Simulation summary

We ran PBE0-D3(BJ)//ωB97X-D3(BJ) on the gas-phase dissociative electron attachment e⁻ + RhCp(CO)(NMe3) → RhCp(CO)⁻ + NMe3 (remark: not checked against measurements) and found that its reaction threshold energy from thermochemistry at 0 K is -0.10 eV.
When the gas-phase dissociative electron attachment e⁻ + SiMeBr → SiMe⁻ + Br is calculated with CCSD(T)//ωB97X-D3(BJ) (remark: not checked against measurements), the reaction threshold energy from thermochemistry at 0 K is 2.97 eV.
When the electron-induced dipolar dissociation of gaseous SiCl$_{3}$(NH$_{2}$) into SiCl$_{3}$⁺ and NH$_{2}$⁻ is calculated with CCSD(T)//ωB97X-D3(BJ) (remark: not checked against measurements), the reaction threshold energy from thermochemistry at 0 K is 11.82 eV.
We ran PBE0-D3(BJ)//ωB97X-D3(BJ) on Se(OH)(g) + e⁻ → Se(g) + OH⁻(g) (remark: not checked against measurements) and found that its reaction threshold energy from thermochemistry at 0 K is 1.25 eV.
We ran r2SCAN-D4//ωB97X-D3(BJ) on the gas-phase electron-impact dissociative ionization NbOCl + e⁻ → Cl⁺ + NbO + 2e⁻ (remark: not checked against measurements) and found that its reaction threshold energy from thermochemistry at 0 K is 17.55 eV.
When the gas-phase dissociative electron attachment e⁻ + AlH2(NEt2) → AlH(NEt2)⁻ + H is calculated with r2SCAN-D4//ωB97X-D3(BJ) (remark: not checked against measurements), the reaction threshold energy from thermochemistry at 0 K is 2.52 eV.
We ran CCSD(T)//ωB97X-D3(BJ) on the gas-phase ion-pair formation e⁻ + phenol → OPh⁺ + H⁻ + e⁻ (remark: not checked against measurements) and found that its reaction threshold energy from thermochemistry at 0 K is 11.54 eV.
When the gas-phase electron-impact dissociative ionization RuF(OH) + e⁻ → F⁺ + Ru(OH) + 2e⁻ is calculated with CCSD(T)//ωB97X-D3(BJ) (remark: not checked against measurements), the reaction threshold energy from thermochemistry at 0 K is 22.59 eV.
We ran B2GP-PLYP-D3(BJ)//ωB97X-D3(BJ) on the gas-phase dissociative electron attachment e⁻ + PH2(OH) → PH(OH)⁻ + H (remark: not checked against measurements) and found that its reaction threshold energy from thermochemistry at 0 K is 2.53 eV.
When the gas-phase dissociative ionization e⁻ + Ru(allyl)(CO) → Ru(CO) + allyl⁺ + 2 e⁻ is calculated with ωB97M-V//ωB97X-D3(BJ) (remark: not checked against measurements), the reaction threshold energy from thermochemistry at 0 K is 10.86 eV.
We ran B2GP-PLYP-D3(BJ)//ωB97X-D3(BJ) on dissociative electron attachment to gas-phase ZnH(vinyl) yielding C$_{2}$H$_{3}$⁻ and neutral ZnH (remark: not checked against measurements) and found that its reaction threshold energy from thermochemistry at 0 K is 2.85 eV.
When the gas-phase dissociative ionization e⁻ + Al(acac)2 → Al(acac) + acac⁺ (rearranged) + 2 e⁻ (acac: acetylacetonato) is calculated with PBE0-D3(BJ)//ωB97X-D3(BJ) (remark: not checked against measurements), the reaction threshold energy from thermochemistry at 0 K is 13.15 eV.
We ran ωB97M-V//ωB97X-D3(BJ) on gas-phase negative ion formation via e⁻ + OF$_{2}$ → OF + F⁻ (remark: not checked against measurements) and found that its reaction threshold energy from thermochemistry at 0 K is -1.69 eV.
When the gas-phase dissociative ionization e⁻ + CuCl(SMe2) → Cu(SMe2) + Cl⁺ + 2 e⁻ is calculated with ωB97M-V//ωB97X-D3(BJ) (remark: not checked against measurements), the reaction threshold energy from thermochemistry at 0 K is 17.99 eV.
We ran CCSD(T)//ωB97X-D3(BJ) on the gas-phase dissociative ionization e⁻ + ZnEt(OEt) → Zn(OEt) + C2H5⁺ + 2 e⁻ (remark: not checked against measurements) and found that its reaction threshold energy from thermochemistry at 0 K is 11.17 eV.
When the gas-phase ion-pair formation e⁻ + CoOI2 → CoOI⁺ (rearranged) + I⁻ + e⁻ is calculated with B2GP-PLYP-D3(BJ)//ωB97X-D3(BJ) (remark: not checked against measurements; a ground state's spin is unsure), the reaction threshold energy from thermochemistry at 0 K is 7.57 eV.
When the gas-phase dissociative electron attachment e⁻ + SnH2(OMe) → SnH(OMe)⁻ + H is calculated with r2SCAN-D4//ωB97X-D3(BJ) (remark: not checked against measurements), the reaction threshold energy from thermochemistry at 0 K is 0.56 eV.
When the F-loss channel forming WH$_{2}$F$_{2}$⁻ in DEA to gaseous WH$_{2}$F$_{3}$ is calculated with B2GP-PLYP-D3(BJ)//ωB97X-D3(BJ) (remark: not checked against measurements; a ground state's spin is unsure), the reaction threshold energy from thermochemistry at 0 K is 3.89 eV.
We ran B2GP-PLYP-D3(BJ)//ωB97X-D3(BJ) on the gas-phase dissociative electron attachment e⁻ + nPrCHO → CH2CHO⁻ + C2H5 (parent molecule: butanal) (remark: not checked against measurements) and found that its reaction threshold energy from thermochemistry at 0 K is 1.60 eV.
When electron-impact ion-pair formation from gas-phase GaClBr giving GaCl⁺ and Br⁻ is calculated with B2GP-PLYP-D3(BJ)//ωB97X-D3(BJ) (remark: not checked against measurements), the reaction threshold energy from thermochemistry at 0 K is 8.12 eV.
When the gas-phase dissociative ionization e⁻ + MnCl2 → MnCl + Cl⁺ + 2 e⁻ is calculated with ωB97M-V//ωB97X-D3(BJ) (remark: not checked against measurements), the reaction threshold energy from thermochemistry at 0 K is 17.59 eV.
We ran CCSD(T)//ωB97X-D3(BJ) on the gas-phase dissociative electron attachment e⁻ + WO2(OMe) → WO(OMe)⁻ + O (remark: not checked against measurements; a ground state's spin is unsure) and found that its reaction threshold energy from thermochemistry at 0 K is 5.79 eV.
When dissociative electron capture by SiH$_{2}$(NiPr$_{2}$) in the gas phase giving SiH$_{2}$ + NiPr$_{2}$⁻ is calculated with PBE0-D3(BJ)//ωB97X-D3(BJ) (remark: not checked against measurements), the reaction threshold energy from thermochemistry at 0 K is 2.38 eV.
We ran CCSD(T)//ωB97X-D3(BJ) on the O-loss channel forming Fe(OH)$_{2}$⁻ in DEA to gaseous FeO(OH)$_{2}$ (remark: not checked against measurements; some of this molecule's thresholds have a large triples correction; spin-contaminated) and found that its reaction threshold energy from thermochemistry at 0 K is 2.01 eV.